Simulation summary

Q: What does GFN1-xTB (tight binding) give for AlGa3O6 (R3) (+1% biaxial strain in the (0001) plane)?
A: The cell volume per atom is 10.5 Å³ per atom.

Q: What does WC give for Li2Si2O5 (Ccc2)?
A: The theoretical lowest direct bandgap is 5.417 eV.

Task: estimate the r²SCAN result for HfSnSi2O8 (I-4m2).
Answer: bulk elastic modulus 227 GPa

Q: What does SevenNet-l3i5+D3(BJ) (machine-learned potential) give for ScIn2GaO6 (#146)?
A: The lowest zone-centre optic mode frequency (negative when imaginary) is 132.9 cm-1.

Q: What does LDA give for Sc4CuAgAl2 (#123) (+1% (001) biaxial strain)?
A: The cell volume per atom is 18.2 Å³ per atom.

Task: estimate the LDA result for indium fluoride (#221).
Answer: electron band mass 0.41 m_0

Task: estimate the rigid-ion Morse (force field) result for ordered Mg0.75Zn0.25O (#166) ([0001] axis strained uniaxially by +0.5%).
Answer: energy difference ΔE with respect to the unstrained lattice 0.217 meV per atom and σ (uniaxial, tension positive) 1.418 GPa

Q: What does PBEsol give for delafossite copper tantalum nitride (-2.4% (0001) biaxial strain)?
A: The energy difference ΔE with respect to the unstrained lattice is 19.80 meV per atom and the average in-plane stress (σxx + σyy)/2 (tensile > 0) is -10.49 GPa.